DFT (LDA) predicts that stannite-type Cu<sub>2</sub>ZnGeSe<sub>4</sub> (+1% biaxial strain in the (100) plane) has a strain energy per atom of 1.093 meV per atom and a direction-averaged in-plane stress σ<sub>ip</sub> (positive for tension) of 0.843 GPa.

CHGNet 0.3.0 (machine-learned potential) predicts that keatite (SiO<sub>2</sub>) (+0.75% uniaxial strain along [001]) has a strain energy per atom of 0.073 meV per atom and a σ<sub>uniaxial</sub> (tensile > 0) of 0.226 GPa.

PET-OMat-S (machine-learned potential) predicts that Lu6TaO12 in R-3 (-1% biaxial strain in the (0001) plane) has a strain energy per atom of 2.604 meV per atom and a direction-averaged in-plane stress σ<sub>ip</sub> (positive for tension) of -3.326 GPa.

PET-OMat-S (machine-learned potential) gives monoclinic Nb<sub>2</sub>TaMo<sub>6</sub> in C2/m (-4.5% uniaxial strain along [100]) a strain energy per atom of 24.15 meV per atom and a σ<sub>uniaxial</sub> (tensile > 0) of -11.29 GPa.

DFT-r2SCAN gives Hg3Cu7 in C2/m (+3% uniaxial strain along [001]) (remark: doubtful) a strain energy per atom of 2.464 meV per atom.

PET-MAD-S 1.6 (machine-learned potential) gives tetragonal ordered W<sub>0.75</sub>Mo<sub>0.25</sub>O<sub>3</sub> in I4mm (-2% biaxial strain in the (110) plane) a strain energy per atom of 7.157 meV per atom and a direction-averaged in-plane stress σ<sub>ip</sub> (positive for tension) of -4.221 GPa.

PET-OMat-S+D3(BJ) (machine-learned potential) predicts that GaAl4As2Sb3 in I-4m2 (-0.5% biaxial strain in the (001) plane) has a strain energy per atom of 0.369 meV per atom and a direction-averaged in-plane stress σ<sub>ip</sub> (positive for tension) of -0.448 GPa.

Stillinger-Weber (force field) gives orthorhombic CdHg<sub>4</sub>Se<sub>3</sub>STe in C222<sub>1</sub> (+1% biaxial strain in the (010) plane) a strain energy per atom of 1.087 meV per atom and a direction-averaged in-plane stress σ<sub>ip</sub> (positive for tension) of 0.612 GPa.

MACE-MPA-0 (machine-learned potential) predicts that layered hexagonal MgMoN<sub>2</sub> (+3% shear strain between [11-20] and [0001]) has a strain energy per atom of 2.658 meV per atom and a tangential stress of 2.811 GPa.

PET-OMAD-S (machine-learned potential) gives tetragonal Ta<sub>2</sub>B in I4/mcm (+4.5% biaxial strain in the (001) plane, other dimensions held) a strain energy per atom of 84.68 meV per atom and a direction-averaged in-plane stress σ<sub>ip</sub> (positive for tension) of 20.80 GPa.

GAM gives D019 Fe3Ga in P63/mmc (+3% biaxial strain in the (0001) plane) (remark: doubtful) a strain energy per atom of 16.08 meV per atom and a direction-averaged in-plane stress σ<sub>ip</sub> (positive for tension) of 7.146 GPa.

PET-OMAD-S (machine-learned potential) predicts that hcp Fe in P63/mmc (+1.2% shear strain between [11-20] and [1-100]) has a strain energy per atom of 0.799 meV per atom and a tangential stress of 2.196 GPa.